Simulation summary

* N solute at the Σ13 (510)/[001] symmetrical tilt grain boundary of bcc W, one solute per 0.77 nm² of boundary area: GGA-PBEsol (remark: only its sign in r2SCAN was checked against measurements) Rice-Wang change in work of separation per solute atom, solute at its most stable site on either fracture surface (negative if embrittling) -1.25 eV